r²SCAN gives the (101) surface of Fe2Al3 (space group I4/mmm) (ending in Fe over Fe) a work function of 4.32 eV.